| compound | case | theory | remark | result |
|---|---|---|---|---|
| HNMe2 adsorbed on GaN(0001), with OH on three in four of the top Ga atoms and H2O on the rest | molecularly adsorbed at 0.95 per nm² | r²SCAN+rVV10 | the slab has an unscreened polarization field; the surface is metastable, as it has a lower form; at best metastable, as a reacted form is lower in r2SCAN+rVV10 | total Bader charge summed over the adsorbate atoms, net of nuclear charge 0.07 e; adsorption-induced change in vacuum level, ΔE_vac -0.33 eV |
| aniline adsorbed on Si(111), with one H on each top Si atom | molecularly adsorbed at 0.87 per nm² | r²SCAN+rVV10 | - | total Bader charge summed over the adsorbate atoms, net of nuclear charge 0.01 e; adsorption-induced change in vacuum level, ΔE_vac 0.19 eV |
| SiHN(C(CH3)(NCH(CH3)2))(CH(CH3)2) adsorbate on the (0001) face of cobalt | - | rev-vdW-DF2 | - | q_Bader(ads) 0.25 e; adsorption-induced work function change at a coverage of one adsorbate per 1.33 nm² -1.57 eV; ω_max of the adsorbate (harmonic) 3152 cm^-1 |
| HfBr4 adsorbed on TiN(111), with a full layer of O in the places of the next N, and H on one O in three | coverage 1.08 per nm², intact | r²SCAN+rVV10 | an idealized termination | total Bader charge summed over the adsorbate atoms, net of nuclear charge 0.00 e; adsorption-induced work function change 2.04 eV |
| Ru(tmm) adsorbed on Ru(10-15) | tmm: trimethylenemethane | rev-vdW-DF2 | - | q_Bader(ads) -0.33 e; adsorption-induced work function change at a coverage of one adsorbate per 1.35 nm² -0.35 eV; ω_max of the adsorbate (harmonic) 3091 cm^-1 |
| NH2 adsorbed on the Si-terminated (112) surface of tetragonal MoSi2 | - | rev-vdW-DF2 | - | q_Bader(ads) -0.74 e; adsorption-induced work function change at a coverage of one adsorbate per 1.24 nm² -0.31 eV; ω_max of the adsorbate (harmonic) 3559 cm^-1 |
| OH adsorbed on hydroxylated α-Al2O3(0001), with 15.3 bridging OH per nm² | molecularly adsorbed at 0.73 per nm² | r²SCAN+rVV10 | at best metastable, as a reacted form is lower in r2SCAN+rVV10 | total Bader charge summed over the adsorbate atoms, net of nuclear charge -0.07 e; adsorption-induced change in vacuum level, ΔE_vac 0.34 eV; adsorbate magnetic moment, Hirshfeld spin analysis, magnitude 0.92 Bohr magnetons |
| Hf(NEtMe)4 adsorbed on bare Pt(111) | molecularly adsorbed at 0.60 per nm² | r²SCAN+rVV10 | - | total Bader charge summed over the adsorbate atoms, net of nuclear charge 0.73 e; adsorption-induced work function change -1.49 eV |
| atomic H adsorbed on bare anatase TiO2(001) | 0.78 adsorbates per nm² | r²SCAN+rVV10 | a self-trapped state could be lower; the gap nearly closes, so it's sensitive to the cell and method; the real surface's reconstruction is left out | total Bader charge summed over the adsorbate atoms, net of nuclear charge 0.58 e; adsorption-induced change in vacuum level, ΔE_vac -0.20 eV; adsorbate magnetic moment, Hirshfeld spin analysis, magnitude 0.00 Bohr magnetons |
| SiH3SiHSiH3* on Si-terminated CoSi2(111) precovered by CH2CHCH2* at 6.3 nm⁻² | lateral cell area: 1.12 nm² | rev-vdW-DF2 | the surface itself rearranges; an adsorbed state may be short-lived; the search may have missed a lower arrangement of the layer | q_Bader(ads) 0.01 e; work function change upon adsorption, ΔΦ 0.18 eV; ω_max of the adsorbate (harmonic) 2157 cm^-1 |
| NH2 on the (111) surface of iridium precovered with 7.8 oxygen atoms per nm² | lateral cell area: 1.03 nm² | rev-vdW-DF2 | - | q_Bader(ads) -0.15 e; work function change upon adsorption, ΔΦ -0.50 eV; ω_max of the adsorbate (harmonic) 3430 cm^-1 |
| bis(hexafluoroacetylacetonato)copper adsorbed on bare Cu(111) | molecularly adsorbed at 0.67 per nm² | r²SCAN+rVV10 | partly dissociated, with a bond stretched by over 18% | total Bader charge summed over the adsorbate atoms, net of nuclear charge -1.02 e; adsorption-induced work function change 0.09 eV; adsorbate magnetic moment, Hirshfeld spin analysis, magnitude 0.00 Bohr magnetons |
| CH3CHCHC on the Si-terminated C49-TiSi2(021) surface (a < c < b) | - | rev-vdW-DF2 | - | q_Bader(ads) -1.77 e; adsorption-induced work function change at a coverage of one adsorbate per 1.36 nm² -0.31 eV; ω_max of the adsorbate (harmonic) 3005 cm^-1 |
| CoCp(CO)2 adsorbed on amorphous InGaZnO4 with 6.9 OH per nm² | molecularly adsorbed at 0.86 per nm² | r²SCAN+rVV10 | one small patch, and a learned potential made the glass; the surface is metastable, as it has a lower form | total Bader charge summed over the adsorbate atoms, net of nuclear charge 0.05 e; adsorption-induced change in vacuum level, ΔE_vac -0.59 eV |
| HCOO adsorbed on Mo(110) precovered with 2.7 CH2CHCH2 per nm² | 1.12 nm² cell | rev-vdW-DF2 | - | q_Bader(ads) -1.38 e; work function change upon adsorption, ΔΦ 0.00 eV; ω_max of the adsorbate (harmonic) 2953 cm^-1 |
| MeOH adsorbed on β-Si3N4(0001) with 6.0 F and 6.0 NH per nm² | molecularly adsorbed at 0.67 per nm² | r²SCAN+rVV10 | - | total Bader charge summed over the adsorbate atoms, net of nuclear charge 0.02 e; adsorption-induced change in vacuum level, ΔE_vac -0.35 eV |